Calculated properties

Compound; Space group; Case; Method; Near-Fermi-level density of states (DOS, window half-width ≈ 0.4 eV) [states/eV per atom]
TaNb3N4; P-6m2; neutral hydrogen in an interstitial position (H_i), 24-site supercell; r²SCAN; 0.086